Calculated properties

formula; space group; system; method; result
Mg4Zn4S7Se; P3m1, no. 156; -; BEEF-vdW; "calculated widest gap in the density of states around EF 2.149 eV; calculated highest occupied to lowest unoccupied eigenvalue gap 2.149 eV"
Nb4VGa3; I4/mcm; (100) surface, 10.1 Å film; HSE06; WF 4.16 eV
Sc2TiRh5B2; P4/mbm, no. 127; point defect C(B), 1 in every 8 substituted; MS-B86bl; density of states within about 0.4 eV of the Fermi energy 0.299 states/eV per atom
La2Au2Ga; P4/mbm; (100) surface, 15.7 Å film; PBEsol; WF 3.05 eV